Simulation summary

- BaZn2 [C2/c, no. 15]: r2SCAN meta-GGA unscreened Drude plasma frequency ħω_p 3.62 eV, minimum principal-axis bare plasma energy ħω_p,min 3.34 eV, lowest plasmon energy 10.11 eV, plasmonic FOM (−Re ε/Im ε) at 633 nm 0.03, solar energy absorption of an opaque layer 38 %, light transmittance τ_v of a 10 nm layer 24 %
- K2LiMoCl6 [R-3m, no. 166]: r²SCAN+U+rVV10 computed VBM–CBM gap 3.6 eV
- Fe2Co13 [P-1]: r2SCAN meta-GGA (remark: metallic, and in good metals electrons carry most of the heat) ratio of bulk modulus to shear modulus 2.54, longitudinal sound velocity 5.94 km s⁻¹, transverse wave speed c_T 3.02 km s⁻¹, average sound velocity 3.38 km s⁻¹, θ_D 453 K, κ_L,min 1.4 W/m·K
- RbMnBr3 [P63/mmc]: r²SCAN+U+rVV10 number of electrons in occupied 4p states per Rb atom 6.0, VBM-referenced center of mass of the occupied Rb 4p partial DOS -9.95 eV, number of electrons in occupied 3d states per Mn atom 5.2, VBM-referenced center of mass of the occupied Mn 3d partial DOS -3.20 eV, number of electrons in occupied 4p states per Br atom 5.6, VBM-referenced center of mass of the occupied Br 4p partial DOS -1.96 eV
- UCuGa [P6_3/mmc, no. 194]: r2SCAN meta-GGA number of electrons in occupied 4s states per Ga atom 1.0, barycentre of the filled part of the Ga 4s band referenced to the Fermi energy -6.58 eV, number of electrons in occupied 4p states per Ga atom 2.0, barycentre of the filled part of the Ga 4p band referenced to the Fermi energy -2.54 eV
- Ca3Ni2Sn3 [Cmcm, no. 63]: r2SCAN meta-GGA Ca 3d partial density of states at the Fermi level per eV per Ca atom 0.46, Ni 3d partial density of states at the Fermi level per eV per Ni atom 0.72, Sn 5s partial density of states at the Fermi level per eV per Sn atom 0.037, Sn 5p partial density of states at the Fermi level per eV per Sn atom 0.69
- Ba12RhAu5 [C2/m]: r²SCAN+rVV10 ΔH_f -0.5 eV per atom
- Ba3Pd4Sn4 [Immm]: r2SCAN meta-GGA absorptive part of the interband relative permittivity at 0.5 eV 74, absorptive part of the interband relative permittivity at 0.75 eV 39, absorptive part of the interband relative permittivity at 1 eV 33, absorptive part of the interband relative permittivity at 1.25 eV 28, absorptive part of the interband relative permittivity at 1.5 eV 16, absorptive part of the interband relative permittivity at 2 eV 10